Ni3O4 in Cmmm | r²SCAN+U+rVV10 | maximum local magnetic moment: 1.66 μB | saturation magnetization: 0.00 T | energy gain of the FM state over the most stable alternative spin configuration: -109 meV per magnetic atom
MgAuGa in P-62m | r²SCAN+rVV10 | modulus of rigidity: 37 GPa | Young's modulus: 98 GPa